Computed values

With HSE06, we obtain for N on O's site in hexagonal La2O3 (P-3m1) (net spin 2 μB at charge +3 and 1 μB at charge +2) (remark: one charge is never the lowest (negative U); such values missed their lab check) a relaxation energy in charge state +3, from the equilibrium geometry of charge state +2 of 1.32 eV, a dimensionless Huang–Rhys coupling constant S for the defect relaxing in charge state +3 from its charge +2 geometry of 52, an effective mode energy in charge state +3, one-dimensional +3/+2 configuration coordinate of 21 meV, a relaxation energy in charge state +2, from the equilibrium geometry of charge state +3 of 1.29 eV, a dimensionless Huang–Rhys coupling constant S for the defect relaxing in charge state +2 from its charge +3 geometry of 55 and an effective mode energy in charge state +2, one-dimensional +3/+2 configuration coordinate of 20 meV.
With binary-encounter-Bethe (BEB) theory on Hartree-Fock orbitals with an ωB97M-V threshold, we obtain for gaseous SbCl3(OMe2) (name: trichloro(dimethyl ether)antimony) (remark: this method missed its lab check) a maximum total ionisation cross section by electron impact of 20.0 Å².
Calculations on the band of the O-H stretch of hydrogen-bonded OH bonded to Hf and In (one mode per cell) at the reacting site after the step O-H* + InMe3 → O-InMe2* + CH4 on hydroxylated monoclinic HfO2(-111), with 2.3 terminal OH and 2.3 bridging OH per nm² (1.3 nm² cell) with r²SCAN+rVV10 (remark: noisy force constants; the product may have lower forms) yield a Cartesian spring constant between the bonded atoms along the internuclear axis of 47.4 eV/Å².
With HSE06, we obtain for S on O's site next to interstitial H in α-quartz SiO2 (P3221) (charge 0, spin 1/2, about C1 symmetry) (remark: this charge is never the stable one) a total net spin on hydrogen atoms of 0.72 electrons, a total net spin on oxygen atoms of 0.11 electrons, a total net spin on sulfur atoms of 0.15 electrons and a total net spin on silicon atoms of 0.02 electrons.
Calculations on an O atom (bonded to 2 In and 1 Ga; to 3 In and 1 Ga without the defect; 1.65 Å from the defect) at interstitial H (charge -1; as a hydroxyl; nearest metals Ga at 2.4 Å, Zn at 2.4 Å, In at 2.5 Å, In at 2.8 Å and Ga at 3.3 Å) in amorphous InGaZnO4 (cooled at 3 K/ps) with LAK on r²SCAN geometries (remark: such values missed their lab check; a learned potential made the glass; it may ionize in a larger cell; metals trap two of the electrons, and in HSE06 such forms are almost never as stable as charge +1; includes a lasting rearrangement of the glass) yield a ¹⁷O quadrupole coupling C_Q (eQV_zz/h) of 4.34 MHz.
Calculations on the reaction AlH(CH3)2* → Al(CH3)2* + H* on Al/Co-terminated CoAl(110) precovered with 3.3 CH2CHCH2 per nm² (0.91 nm² cell) with rev-vdW-DF2 yield an aluminum-hydrogen distance in the activated complex (bond being broken) of 2.64 Å, a TS imaginary mode frequency with a frozen slab (absolute value) of 418 cm^-1, a net adsorbate charge at the transition state from Bader analysis of 0.04 e and a ΔE_ZPE‡ for the forward reaction of -0.05 eV.
With r²SCAN+rVV10, we obtain for the surface obtained by adsorbing 1.5 HBr per nm² on the bare (111) face of bixbyite-structured Y2O3 (1.94 nm² cell) an average Bader charge, before surface modification, on surface Y atoms that receive 1 added Br of 2.18 e, a Q_Bader (mean, after modification) of surface Y bonded to 1 added Br of 2.21 e, a dbb(Y–O), mean over intact back bonds, before modification, surface Y bonded to 1 added Br of 2.231 Å and a mean Y–O back-bond length after modification, intact back bonds of surface Y bonded to 1 added Br of 2.264 Å.
Calculations on gaseous W(PH3) (name: (phosphine)tungsten) with r²SCAN-D4//ωB97X-D3(BJ) (remark: not checked against measurements; a ground state's spin is unsure; the neutral has a lower form; this method's vertical and adiabatic electronic energies are in an impossible order, so at least one is poor) yield an adiabatic EA (anion rearranges during geometry optimization) of 2.26 eV.
With RPBE, we obtain for NZr (No. 225) (in shear on (110) along [001], other stresses relaxed) a shear component of the Cauchy stress at an imposed shear strain of 1.4% of 1.62 GPa, a shear component of the Cauchy stress at an imposed shear strain of 3.5% of 4.08 GPa, a shear component of the Cauchy stress at an imposed shear strain of 7% of 8.31 GPa, a shear component of the Cauchy stress at an imposed shear strain of 10.5% of 12.9 GPa, a shear component of the Cauchy stress at an imposed shear strain of 14% of 17.7 GPa and a shear component of the Cauchy stress at an imposed shear strain of 17.5% of 22.5 GPa.
Calculations on interstitial C at the Σ5 (310)[001] symmetric tilt grain boundary in θ-CuAl2 (2.2 solute atoms per nm²) with PBEsol + Landauer transport (remark: the same calculation in r2SCAN missed its lab check on pure metals' clean boundaries; may include another fault beside the boundary; may not be converged) yield an excess specific resistance relative to the clean boundary of 0.384 fΩ m², an areal resistance of 0.831 fΩ m², a mean electron reflection probability of 44.3 % and a G/A (Landauer) of 0.5328 ×10¹⁵ S/m².
Calculations on a free-standing ZrO2 slab (parent phase: monoclinic P21/c, orientation: (001), cation layers: 6) (2×1 cell, bare, doped with 1 Zn for Zr and 1 O vacancy per 54 Å² cell, dopants in the outermost cation layer) with one-shot HSE06 on r²SCAN+rVV10 orbitals and geometries (remark: not checked against measurements) yield a Zn incorporation energy (source: wurtzite ZnO, sink: monoclinic ZrO2) of -0.096 eV per Zn.
With r²SCAN, we obtain for one impact of a neutral 25 eV Br atom on bare Si(100), with buckled dimers (p(2×2)) (incident along the normal, on a line that passes 1.79 Å from Si at the top and 0.84 Å from Si 1.4 Å below the top, slab at 0 K, at the moment of the greatest force on the projectile) (remark: not checked against measurements; one trajectory, not a mean) a potential energy referenced to the undisturbed surface and a distant projectile of 1.65 eV.
With transition-state theory on HSE06-D3(BJ)//r²SCAN+rVV10, we obtain for the reaction SiH2Cl2(g) → SiH2Cl* + Cl* (dissociative adsorption; SiH2Cl goes to the Ge atom and Cl to the Ga atom) at the two atoms of one dimer (bare Ge and bare Ga) on otherwise H-covered Ge(001)-2×1 (2.56 nm² cell) (remark: r2SCAN+rVV10 missed its lab check on barriers) a log10 of the reaction rate per free site in s⁻¹ from the gas at 1 Torr and 300 °C of 1.4, a log10 of the reaction rate per free site in s⁻¹ from the gas at 1 Torr and 400 °C of 1.4, a log10 of the reaction rate per free site in s⁻¹ from the gas at 1 Torr and 500 °C of 1.5, a base-10 logarithm of the rate constant (s⁻¹) at 300 °C, with the adsorbed state as the initial state of 7.0, a base-10 logarithm of the rate constant (s⁻¹) at 400 °C, with the adsorbed state as the initial state of 7.8 and a base-10 logarithm of the rate constant (s⁻¹) at 500 °C, with the adsorbed state as the initial state of 8.4.
Calculations on Zn on Ga's site next to interstitial H in beta-Ga2O3 (C2/m) (on the Ga site with 4 O neighbours at a mean 1.84 Å, net spin 1 μB at charge +1 and 0 μB at charge 0) with HISS yield a ΔQ (+1/0) of 2.81 amu^½ Å and a maximum ionic displacement between the +1 and 0 charge states of 0.18 Å.
Calculations on NH2 adsorbed on the clean Re(0001) surface (coverage 0.95 per nm², intact) with vdW-DF2 (remark: the same calculation in r2SCAN+rVV10 missed its lab check) yield an adsorbate binding energy Eb (more negative = stronger binding) of -2.77 eV.
Calculations on an O atom (bonded to 4 In; 3.71 Å from the defect) at interstitial H (charge +1; as a hydroxyl; nearest metals In at 2.6 Å, In at 2.6 Å, In at 2.6 Å, In at 2.8 Å and In at 3.2 Å) in amorphous In-Ga-O with In:Ga = 3:1 with HSE06 on r²SCAN geometries (remark: such values missed their lab check; a learned potential made the glass; includes a lasting rearrangement of the glass) yield a ¹⁷O quadrupole coupling C_Q (eQV_zz/h) of -1.35 MHz.
With r²SCAN ΔSCF on r²SCAN+rVV10 geometries, we obtain for a C atom (bonded to 3 H and N; one of 8 alike) of intact adsorbed Hf(NMe2)4 on clean GaAs(110) (coverage 0.74 per nm²) (remark: not checked against measurements) a core-level C 1s binding-energy shift relative to C bonded to 3 H and N in gaseous Hf(NMe2)4, a mean over 8 such atoms of -0.15 eV, a C 1s ΔEi, initial-state part, relative to C bonded to 3 H and N in gaseous Hf(NMe2)4, averaged over 8 such atoms of 1.29 eV and a C 1s CLS final-state contribution (ref. C bonded to 3 H and N, gaseous Hf(NMe2)4, mean over 8 such atoms) of -1.44 eV.
With rev-vdW-DF2, we obtain for an ordered monolayer of the amine C12H27N (R-NH2 → RNH2*, R = dodecyl) on adsorbate-free rutile-type GeO2(110) (4.2 molecules per nm², 3 per cell) (remark: this kind of calculation missed its lab check; sensitive to the slab's thickness; such changes were mostly too negative; not every molecule is bonded to the surface) a work function shift ΔΦ on coating (vacuum-level step, excluding band bending) of -2.91 eV.
Calculations on one Ca atom on a free-standing octahedral (1T) PtSe2 monolayer missing one Se atom from the upper face and a nearest Se atom from the lower face with rev-vdW-DF2 on r²SCAN+rVV10 geometries (remark: the same calculation in r2SCAN+rVV10 missed its lab check) yield an adsorption energy at the most stable site, relative to the isolated atom (positive = bound) of 4.53 eV, an ETS − E_free atom for penetration through the sheet of -3.17 eV, an energy at the most stable site relative to an adatom on the pristine sheet of -2.10 eV and an energy change from an adatom on the pristine sheet to the transition state for crossing the sheet of -0.75 eV.
Calculations on Sc at the Σ13(510)[001] symmetric tilt GB in bcc Mo (substituting for Mo, 3.95 solute atoms per nm²) with r²SCAN yield a smallest distance between an scandium atom and any molybdenum atom of 3.04 Å, a smallest distance between two Sc atoms of 3.15 Å, a net Bader charge of the Sc solute atom of 1.45 e and a GB expansion along the plane normal, referenced to the clean GB of 0.22 Å.
With HSE06, we obtain for a substitutional nitrogen impurity at the oxygen site next to a substitutional nitrogen impurity at the oxygen site in θ-Al2O3 (No. 12) (charge +1, spin 1/2, on the O site with 3 Al at a mean 1.79 Å and the O site with 3 Al at a mean 1.79 Å, about C2h symmetry, nucleus: O with 4 Al at 1.76 to 2.00 Å, 2.61 Å from the atom with the most spin, mean of 4 alike) (remark: this charge is never the stable one) a ¹⁷O A-tensor eigenvalue of smallest magnitude of 0.83 MHz, an intermediate-magnitude principal value of the ¹⁷O hyperfine tensor of 2.46 MHz, a ¹⁷O principal hyperfine coupling constant (largest in magnitude) of 3.02 MHz and a core contribution to the ¹⁷O Fermi contact term of 0.34 MHz.
With r²SCAN, we obtain for NiAl(110)/SiO2(0001) coincidence interface (α-quartz, O-terminated), Mo on Ni site (substituting on the most compressed Ni site, one solute atom per 1.74 nm², matched at 15:8 surface cells, rotated by 30°, SiO2 strained by 2.9% and 0.8%) (remark: not checked against measurements; an idealized interface, with no sites tried inside the SiO2; the partner has distorted) a bulk-to-segregation-site energy difference for the solute, substitutional in bulk NiAl as reference (negative = exothermic segregation) of -0.34 eV.
With RPBE//rev-vdW-DF2, we obtain for the reaction Ru(hfac)2(CO)2* → Ru(hfac)(CO)2* + hfac* on Ru(0001) precovered with 15.7 Zn per nm² (1.59 nm² cell, hfac: hexafluoroacetylacetonate) (remark: DFT didn't follow the whole path; the reactant is unbound in this method, so this means little) an activation energy from the adsorbed reactant of 1.99 eV.
With r²SCAN, we obtain for KTaO3 (Pm-3m) (cubic perovskite structure, in tension along [111], other stresses relaxed) (remark: run without spin, though a magnetic state lies lower at the highest stress; past the first instability in r2SCAN) a true stress at 1% elongation of 2.73 GPa, a true stress at 2.5% elongation of 6.73 GPa, a true stress at 5% elongation of 13.2 GPa, a true stress at 7.5% elongation of 19.5 GPa, a true stress at 10% elongation of 25.5 GPa and a true stress at 12.5% elongation of 31.2 GPa.
Calculations on Ca impurity in Au (No. 225) with RPBE on r²SCAN geometries (remark: the same calculation in r2SCAN missed its lab check on differences between solutes) yield an activation energy for vacancy-mediated diffusion at equilibrium, referenced to the most stable site of 0.59 eV.
Calculations on a substitutional sulfur impurity at the nitrogen site next to a nitrogen self-interstitial in wurtzite AlN (in its lowest form at each charge) with HSE06 (remark: the pair may not be bound; not checked against measurements) yield a minimum principal component of the elastic dipole tensor, charge state +1, Fermi level at the valence band maximum (positive for expansion) of 17.8 eV, an intermediate principal value of the elastic dipole tensor (positive = expansive) for charge state +1, Fermi level at the VBM of 24.7 eV and a highest principal component of the elastic dipole tensor, P_max (charge state +1, Fermi level at the valence band maximum, positive for expansion of the host) of 28.0 eV.
With PBEsol, we obtain for intergranular diffusion of nitrogen along the Σ5(210)[001] symmetrical tilt boundary of bcc tungsten (remark: the same calculation in r2SCAN missed its lab check) a [001] diffusion activation energy, migration plus any defect formation of 0.95 eV, a [1-20] diffusion activation energy, migration plus any defect formation of 1.92 eV, an activation energy in the easiest direction minus the bulk value of 0.19 eV and a Qgb − Qv + E_seg (minimum over directions, E_seg < 0 for segregation) of -2.65 eV.
Calculations on a surface Pt atom (bonded to H and 9 Pt; level with the adsorbate-free surface's top heavy atom; one of 5 alike) beside reacted AsH3 (split into As (on Pt) and 3 × H (on Pt)) on bare Pt(111) (coverage 0.94 per nm²) with r²SCAN+rVV10 (remark: other products may be lower) yield a d(Pt–H) of 1.85 Å, a shortest Pt–Pt bond of 2.72 Å and a longest Pt-Pt bond distance of 2.84 Å.
With HSE06 + transition-state theory with a kT/h prefactor, we obtain for O vacancy in the vicinity of the a-HfO2/a-La2O3 interface (1.2 Å into the amorphous La2O3 from interface 1, total charge +1, reaction: H in the O vacancy → the vacancy + H on a nearby anion) (remark: one path at one site in one model; an end point may not be fully relaxed; may include a change elsewhere in the stack; not checked against measurements) a common logarithm of the zero-point-corrected back-reaction rate in s⁻¹ at 125 °C of 10.2 and a common logarithm of the zero-point-corrected back-reaction rate in s⁻¹ at 400 °C of 11.6.
With r²SCAN + Landauer transport, we obtain for S replacing Al at the Σ = 3 (112)[1-10] symmetrical tilt grain boundary in Cu3Au-type Al3Sc (0.61 solute atoms per nm²) (remark: this method missed its lab check on pure metals' clean boundaries; may not be converged) an excess specific resistance relative to the clean boundary of 0.030 fΩ m², an areal resistance of 1.81 fΩ m², a mean electron reflection probability of 50.5 % and a G/A (Landauer) of 0.2784 ×10¹⁵ S/m².
With r²SCAN, we obtain for a substitutional iron impurity at the gallium site next to a lithium interstitial in wurtzite GaN (No. 186) (charge 0, Cs symmetry, local vibrational mode: the 5th highest of 6, mostly of atoms other than the defect's Li, in a phonon gap) (remark: its lab check passed, but had no case like this) a harmonic wavenumber ν̃ of 472 cm^-1 and a harmonic frequency with ⁶Li replacing ⁷Li at the defect's Li site of 472 cm^-1.
With r²SCAN+rVV10//rev-vdW-DF2, we obtain for SiCl4* scission to SiCl3* + Cl* over Ni-terminated δ-phase Ni2Si (100) (lattice axes b < a < c) carrying 3.8 preadsorbed SiCl per nm² (1.05 nm² cell) (remark: the same calculation in rev-vdW-DF2 missed its lab check on clean surfaces' barriers; any barrier to entering the layer is left out; the saddle is mainly another motion than the bond's breaking) a transition-state energy relative to the gas-phase reactant of -0.66 eV.